According to LDA, the neutral Vac<sub>F</sub> defect in RbNaPtF<sub>6</sub> in P312, #149 (supercell size: 27 atoms) has a total spin magnetic moment of the cell of 1 μ_B and a maximum site-projected spin moment of 0.650 μ_B. At the optB86b-vdW level, Ru<sub>3</sub>CoAl<sub>4</sub> in P4/mmm, #123 shows a D(E) averaged from about 0.4 eV below to about 0.4 eV above E<sub>F</sub> of 0.699 states/eV per atom. According to PBEsol, the (110) L21 ScNi<sub>2</sub>Al surface (slab thickness = 4.2 Å) has a surface energy σ of 1.52 J m-2. According to HSE06, the (11-20) YNi<sub>2</sub>Ga surface in P6<sub>3</sub>/mmc, #194 (slab thickness = 10.2 Å) (remark: doubtful: it includes the strain energy of another functional's geometry) has a surface energy σ of 1.63 J m-2.